Simulation summary

According to r2SCAN+rVV10, Rb6OCl3 in R-3c has a distance to the convex hull of 18 meV/atom, a cohesive energy Ec of 2.87 eV atom⁻¹ and a D_calc of 2.99 g/cc.
According to r2SCAN with HSE06 band edges, nitrogen on the silicon site (N_Si) in Ba5Si2N6 in P212121 (site 4a at 0.19 0.38 0.15) has a charge-state transition level (−3/−1) under the CBM of 0.29 eV.
At the r2SCAN+rVV10 with HSE06 band edges level, the IrP3(100) (Im-3)/AlInAs2(001) (P-4m2) [zincblende (100)] heterointerface (remark: this method missed its lab check) shows a valence-band offset (IrP3 minus AlInAs2) of 1.18 eV and a conduction-band offset (IrP3 minus AlInAs2) of 0.48 eV.
According to HSE06 + SOC, electrons in BaCaO2 in Pnma has a maximum PF/τ at 900 K with a Seebeck coefficient of at least 100 μV/K in magnitude of 24 ×10¹⁰ W/(m K² s).
At the r2SCAN + SOC level, Al2Ir2CrTi2Mg in P-4m2 shows a magnetocrystalline anisotropy constant of 0.58 MJ/m³ and a magnetocrystalline energy of 0.42 meV per magnetic atom.
At the r2SCAN + SOC level, RhFe2V in P4/mmm shows a local orbital moment on Fe for spin quantisation along the c axis of 0.059 μ_B, a local orbital moment on Rh for spin quantisation along the c axis of 0.041 μ_B, a μ_orb of Fe (spins ∥ a) of 0.059 μ_B and a μ_orb of Rh (spins ∥ a) of 0.036 μ_B.
According to r2SCAN + SOC, CrIn2MgF6 in I4/mmm has a local orbital moment on Cr for spin quantisation along the c axis of -0.001 μ_B.
According to r2SCAN+rVV10, NpFrBr6 in R-3m has a net magnetic moment μ of 0.00 μB per atom.
According to r2SCAN + SOC, n-type conduction in PbSb2Te4 in R-3m (remark: The undoped crystal's own electrons and holes change the coefficient by 10 μV/K or more up to 10¹⁸ per cm³ at 300 K, up to 10¹⁹ at 600 K and up to 10²⁰ at 900 K, and the second set's often at heavier doping and lower temperature too. Those values, of which some even have their sign reversed, hang on the gap, and on giving electrons and holes the same relaxation time. r2SCAN can close a real gap. HSE06 gives these bands a gap of 0.12 eV) has a thermopower at 600 K for a doping level of 1e+18 cm⁻³ of -16 uV/K.
At the r2SCAN + SOC level, Pt2Pd8V in C2/m shows a V orbital moment for magnetization along [−0.11 0 1] of 0.027 μ_B, a Pt orbital moment for magnetization along [−0.11 0 1] of 0.069 μ_B, a V orbital moment for magnetization along [0.92 0 1] of 0.032 μ_B and a Pt orbital moment for magnetization along [0.92 0 1] of 0.059 μ_B.
At the r²SCAN level, In5Pt3Mg in C2/c shows a zz component of the Mg electric-field-gradient tensor in its principal axis system of -0.14 ×10²¹ V/m².
At the r2SCAN + SOC level, Mn2Al5 in C2/m shows a magnetocrystalline anisotropy constant of 0.17 MJ/m³ and a magnetocrystalline energy of 0.053 meV per magnetic atom.